Benchmark for Hf5NiSb3 (P63/mcm)

### Lattice constant a
| source | value | notes |
|---|---|---|
| r²SCAN | 8.531 Å | calculated |
| GGA-PBE | 8.564 Å | calculated |
| expt. | 8.469 Å | Hf5Sn3Cu type |

### Lattice constant c
| source | value | notes |
|---|---|---|
| r²SCAN | 5.699 Å | calculated |
| GGA-PBE | 5.735 Å | calculated |
| expt. | 5.715 Å | Hf5Sn3Cu type |